LaTl₂Cl₅ [Pnma], (110) slab by r²SCAN+rVV10 → surface energy per unit area 0.33 J m⁻²
Ca2MgPd13Si2 [P4/mmm], (113) surface by r²SCAN → surface energy per unit area 1.42 J m⁻²
TiSi₂O₆ [C2/c], (112) slab by r²SCAN → surface energy per unit area 1.25 J m⁻²
Ta₂Pb₃S₄ [R3̄m], (0001) slab by vdW-DF3-opt2 → surface energy per unit area 0.45 J m⁻²